DFT results

TPSS predicts that TiNbSi (Ima2) (remark: doubtful: it includes the strain energy of another functional's geometry) has a mixing energy relative to Ti₂Si and Nb₂Si in the I4/mcm structure of -24.70 meV atom⁻¹.